Computed values

| crystal | symmetry | method | result |
|---|---|---|---|
| Hg3AsS4Cl | No. 186 | optB88-vdW | average volume per atom 24.9 Å3/atom |
| α-FeP4 | - | PBE+U | cell parameter a 4.658 angstrom; b 13.737 angstrom; lattice parameter c 7.052 angstrom; β 101.53 degrees |